Computed values

HSE06-D3(BJ)//r2SCAN+rVV10 predicts that the reaction CH3* + H* → CH4(g) (recombinative desorption) at two bonded surface atoms (Ga-CH3 and N-H) on otherwise bare GaAs(110) (1.35 nm² supercell) (remark: r2SCAN+rVV10 missed its lab check on barriers) has a forward activation energy of 2.09 eV and an E_b,rev referenced to the adsorbed products of 1.33 eV.

DFT-r2SCAN gives Ni at the Σ3(110) twist GB in bcc Mo (1.19 solute atoms/nm²) (remark: this method missed its lab check) a segregation energy at the most stable site, relative to the most stable site in bulk Mo (negative = bound) of -0.40 eV.

rev-vdW-DF2 gives the reaction SiH2Cl2* → SiH2Cl* + Cl* on Si-terminated MnP-type RhSi(011) (axes b < a < c) precovered with 8.8 Cl per nm² (supercell area of 1.58 nm²) a chlorine-silicon distance in the activated complex (bond being broken) of 2.37 Å, a ν‡ (magnitude of the imaginary frequency, fixed slab) of 138 cm^-1, a transition-state net Bader charge of the adsorbate of -0.06 e and a zero-point energy contribution to the forward activation barrier of -0.03 eV.

transition-state theory on r2SCAN+rVV10 gives the reaction Si-O + H2S → Si-SH + H-O of one molecule with one Si-O bond in Si22C22O33H66 model of organosilicate glass (SiCOH) with a methyl-to-silicon ratio of 1 (single site chosen for a low-energy transition state: bond length 1.63 Å, Si under attack with 3 O and 1 C neighbors, departing O with 2 Si neighbors and a bond angle of 132°) (remark: not checked against measurements; the glass is a bond-switching model; rough, as the saddle's unstable mode wasn't resolved; no tunnelling or back reaction) a log10(A/s⁻¹) at 25 °C (ZPE term included in A) of 10.9, a log10 of the first-order rate constant in s⁻¹ at 400 °C for a molecule adjacent to the bond of -2.0, a log10(r/s⁻¹) for the per-bond rate r at 400 °C and an equilibrium gas pressure of 1 bar of -6.4, a log10(A/s⁻¹) at 400 °C (ZPE term included in A) of 11.3, a log10 of the first-order rate constant in s⁻¹ at 900 °C for a molecule adjacent to the bond of 3.8 and a log10(r/s⁻¹) for the per-bond rate r at 900 °C and an equilibrium gas pressure of 1 bar of -1.5.

RPBE//rev-vdW-DF2 gives SiF(CH3)2* dissociation to Si(CH3)2* + F* at the (111) surface of platinum an activation energy from the adsorbed reactant of 1.67 eV.

rev-vdW-DF2 gives the reaction Rh(hfac)(CO)2* → Rh(CF3C(O)CC(CF3)O)(CO)2* + H* on Rh(211) precovered with 1.1 hfac per nm² (1.78 nm² cell, hfac: hexafluoroacetylacetonate) (remark: this method missed its lab check on clean surfaces' barriers; a lower path, on which other bonds change too, may exist) an activation energy from the adsorbed reactant of 1.75 eV and an E_TS relative to the gas-phase reactant of -1.60 eV.

r2SCAN+rVV10 predicts that the etch step HBr(g) → Br (on 1 Zr) + H (on 1 O) (HBr splitting its H-Br bond, starting over Zr and O) on hydroxylated m-ZrO2(001) with 7.5 bridging OH per nm² (cell area 1.07 nm²) has a ZPE correction to the reaction energy (separated reactants → product) of 0.15 eV.

DFT-HSE06 gives Y on Al's site next to Y on Al's site in alpha-Al2O3 [R-3c] (charge +1, spin 1/2, about C1 symmetry, nucleus: Al with 6 O at 1.80 to 2.01 Å, 1.97 Å from the atom with the most spin) a ²⁷Al quadrupolar coupling constant of 4.11 MHz, an EFG asymmetry (V_xx − V_yy)/V_zz of 0.68, a Voronoi spin population of the atom of -0.008 electrons, a s-projected spin magnetization within the atom's PAW sphere of -0.002 electrons, a p-orbital spin population in the atom's PAW sphere of -0.003 electrons and an integrated d spin density inside the atomic PAW sphere of -0.002 electrons.

harmonic transition-state theory on r2SCAN+rVV10//rev-vdW-DF2 predicts that breakdown of Hf(NH)I3 already adsorbed on Hf/N-terminated HfN(100) into HfI3* and NH* (remark: the same calculation in rev-vdW-DF2 missed its lab check on barriers; no saddle was found on the path) has a log10 k_f(200 °C) in s⁻¹ of -12.4, a log10 k_f(300 °C) in s⁻¹ of -7.8, a log10 k_f(400 °C) in s⁻¹ of -4.5 and a log10 of the backward rate constant in site⁻¹ s⁻¹ at 300 °C and unit coverages of 10.2.

ωB97M-V with measured sublimation enthalpies and rev-vdW-DF2's formation energy of the solid predicts that the reaction Ti(N(CH3)2)3Cp(g) + Si2H6(g) → TiSi2(s) + CpH(g) + 3 CH3NCH2(g) + 4 H2(g) (remark: this method missed its lab check) has an enthalpy change of the reaction at 298 K of 2.63 eV.

HSE06 (relaxed in HSE06) predicts that hydrogen interstitial (H_i) in low-density amorphous InGaZnO4, density 5.24 g/cc (29 sampled electron trap sites, E_F at the CBM) (remark: a learned potential made the glass) has a site fraction with stable q = -1 of 3 %.

r2SCAN ΔSCF on r2SCAN+rVV10 geometries gives a Cl atom (in Cl5Si2; bonded to Si; one of 5 alike) of the adsorbed product of the step N-H* + Si2Cl6 → N-Si(SiCl3)Cl2* + HCl (SiCl3 = trichlorosilyl) on α-cristobalite SiO2(101) with 4.9 NH2 per nm² (coverage 0.61 per nm²) (remark: not checked against measurements; one of several forms of this termination; the surface is metastable, as it has a lower form; the product may have lower forms) a chemical shift ΔE_b of the chlorine 2p3/2 binding energy relative to chlorine bonded to silicon in Si2Cl6 vapour of -1.55 eV, a Cl 2p3/2 binding-energy shift excluding final-state relaxation, relative to Cl bound to Si in gaseous Si2Cl6 of -0.95 eV and a core-hole screening part of the Cl 2p3/2 CLS relative to Cl bonded to Si in an isolated Si2Cl6 molecule of -0.60 eV.

DFT-r2SCAN predicts that a Ga atom (bonded to 4 O at 1.84 to 1.90 Å) (the higher in coupling of 2 such) in amorphous-phase Ga2O3 (pristine structure from quench run 7) (remark: such values missed their lab check; a learned potential made the glass) has a quadrupole interaction constant C_Q of the ⁷¹Ga nucleus of 13.6 MHz and an electric-field-gradient (EFG) asymmetry η of 0.72.

HSE06 on r2SCAN geometries gives an In atom (neighbours O at 2.03, 2.09, 2.13 and 2.24 Å; nearest metal In at 2.90 Å; 2.02 Å from the defect) at an O vacancy with one H 3.4 Å away (charge 0; as H on metal; the missing O was bonded to 2 In and 1 Ga; the metals nearest to the vacant site are In at 2.0 Å, In at 2.1 Å, In at 3.4 Å, In at 3.5 Å and In at 3.7 Å) in a-InGaO (In:Ga = 3:1) (remark: not checked against measurements; a learned potential made the glass; this method's Ga and In couplings were 30 to 70% too small in two measured radicals; the isotropic part lacks core polarization; this form is never the stable one in HSE06) an a_iso(¹¹⁵In) of 1489 MHz, an A_min(¹¹⁵In) (hyperfine principal value of smallest magnitude) of 1419 MHz, a principal hyperfine parameter A_ii of ¹¹⁵In (second largest in magnitude) of 1424 MHz and a ¹¹⁵In hyperfine coupling tensor principal component (largest in magnitude) of 1623 MHz.

harmonic transition-state theory on rev-vdW-DF2 gives the reaction TiCpCl3* → TiCl3* + (Cp)* on Al-terminated Al3Ti(110) precovered with 17.1 H per nm² (supercell area of 1.4 nm²) (remark: this method missed its lab check on clean surfaces' barriers; the layer rearranges into a higher form than its reference, and a lower one may exist; the search may have missed a lower arrangement of the layer; the path may rise further; any barrier to entering the layer is left out; only an estimate, as no saddle converged; may be too fast, as any rise to the separated fragments isn't counted) a log10 of the reactive sticking probability at 300 °C, assuming no blocking by the layer of -7.5.

RPBE predicts that bulk diffusion of Cu in Ir (remark: the same calculation in r2SCAN missed its lab check) has an energy of substitutional Cu above the most favourable Cu configuration there of 0.00 eV and an excess energy of the Cu_Ir–V_Ir defect complex over the most favorable Cu state there of 1.57 eV.

RPBE predicts that BAs (boron arsenide) [F-43m] (under (110)[1-10] shear, all other stress components relaxed) has a true shear stress τ at γ = 21% of 17.6 GPa, a true shear stress τ at γ = 24.5% of 19.2 GPa, a true shear stress τ at γ = 28% of 20.3 GPa, a true shear stress τ at γ = 31.5% of 21.2 GPa, a true shear stress τ at γ = 35% of 21.7 GPa and a true shear stress τ at γ = 38.5% of 22.1 GPa.

r2SCAN on HSE06 geometries predicts that substitutional Si on the Hf site neighboring substitutional W on the Hf site (SiHf–WHf) in monoclinic hafnium oxide (charge 0, spin 1, about C1 symmetry, nucleus: W with 7 O at 2.03 to 2.36 Å, part of the defect and with the most spin) (remark: transition-metal guests' couplings missed their lab check; the orbital term is left out, and may be large; the isotropic part lacks core polarization; in a test radical the isotropic part was over 25% off the all-electron value) has a dipolar hyperfine constant T(¹⁸³W) (A∥ = A_iso + 2T) of 11.1 MHz.

DFT (LDA) gives a bilayer of boron phosphide on WSSe (S-W-Se from the bottom) in AbA Ca stacking (sites lettered from the bottom, anions in capitals, strained to a common lattice) (remark: not checked against measurements) a vacuum-aligned VBM (upper-side vacuum) of -5.117 eV and a conduction band edge with respect to the vacuum level above the slab of -4.502 eV.

DFT-r2SCAN predicts that an O atom (neighbours Ga at 1.81 Å (which has 4 O), Ga at 1.85 Å (4 O), In at 2.52 Å (6 O); 2.66 Å from the defect) at interstitial H (charge -1; as H on metal; nearest metals Zn at 1.6 Å, Ga at 2.2 Å, Ga at 2.6 Å, Ga at 3.0 Å and Zn at 3.1 Å) in amorphous indium gallium zinc oxide with an atomic ratio of In:Ga:Zn = 1:1:4 (remark: not checked against measurements; a learned potential made the glass; usually not the lowest form at this charge; includes a lasting rearrangement of the glass; without the cell's charged background, about 0.2 eV higher per unit of positive charge; with the core hole its sign may differ) has an O 1s BE shift (initial state only) vs. mean O BE of the defect-free film of -0.39 eV and an initial-state contribution to the O 1s binding energy shift, referenced to the same atom with no defect present of -0.80 eV.

ωB97M-V/C-PCM//B3LYP-D4 gives aqueous etching of the Ge-O bond in a Ge(GeH3)3-OGeH3 cluster modelling native germanium oxide by anionic HF2⁻ (associative attack at 1 molar etchant, with 3 more water molecules included explicitly) (remark: this method missed its lab check; no saddle was found, so a constrained structure stands in for it) a Gibbs free energy of the first transition state (Ge-F bond formation) relative to the separated reactants at 25 °C of 77.6 kJ mol⁻¹.

DFT-HSE06 gives polar orthorhombic (Pca21) Hf0.5Zr0.5O2 with Y on 9.38% of the cation sites and V on 9.38% of the cation sites (fully relaxed, single Hf13Zr13Y3V3O64 SQS) (remark: not checked against measurements; the polar phase is strongly distorted) a cell parameter a of 5.358 Å, a lattice constant b of 5.046 Å and a unit-cell edge c of 5.093 Å.

DFT-HSE06 predicts that substitutional Zr on the In site neighboring F in an interstitial position (Zr_In–F_i) in c-indium oxide (charge +1, spin 1/2, on the In site with 6 O at a mean 2.19 Å, about C1 symmetry, nucleus: O with 4 In at 2.13 to 2.23 Å, 2.62 Å from the atom with the most spin) (remark: a lower, rearranged state exists) has a p-orbital spin population in the atom's PAW sphere of 0.065 electrons.

r2SCAN+rVV10//rev-vdW-DF2 gives AlI adspecies on the Al termination of NiAl(100) (remark: the same calculation in rev-vdW-DF2 missed its lab check on binding energies) a harmonic Gibbs free energy of adsorption at 10 Pa and 200 °C of -1.94 eV, a harmonic Gibbs free energy of adsorption at 10 Pa and 300 °C of -1.69 eV and a harmonic Gibbs free energy of adsorption at 10 Pa and 400 °C of -1.44 eV.